DFT results

According to LAK on r2SCAN geometries, an O atom (bonded to 3 In and 1 Ga; 3.87 Å from the defect) at an O vacancy (charge +2; the missing O was bonded to 2 In, 1 Ga and 1 Zn; nearest metals Zn at 2.0 Å, In at 2.4 Å, Ga at 2.6 Å, In at 2.8 Å and Zn at 3.2 Å) in non-crystalline InGaZnO₄ formed by cooling at 3 kelvin per picosecond (remark: such values missed their lab check; a learned potential made the glass) has a quadrupole coupling C_Q of ¹⁷O of -2.61 MHz.